Computed values

Within PBEsol, the band of the O-H stretch of OH bonded to Si (one mode per cell) at the reacting site after the step O-HfCl3* + iPrOH → O-HfCl2(OiPr)* + HCl (earlier: HfCl4 binds at O-H and loses Cl as HCl) on α-cristobalite SiO2(101) with 4.9 single silanols per nm² (1.6 nm² cell) (remark: not checked against measurements; another conformer than in r2SCAN+rVV10; the product may have lower forms) is found to have an infrared intensity (per cell, field normal to the surface) of 1.0 km/mol.